formula, system, theory, remark, cell volume times rms matrix element of the dopant potential between conduction states separated by 0.65 Å⁻¹ and lying 1.50 eV from the band edge [eV Å³]
P42/mnm phase of SnO₂ containing 1.1×10²¹ hydrogen atoms per cm³ in place of 2.08% of its oxygen atoms, "neutral dopants in a periodic supercell, undoped r2SCAN lattice parameters, without SOC", LAK on r2SCAN geometries, not checked against measurements, 210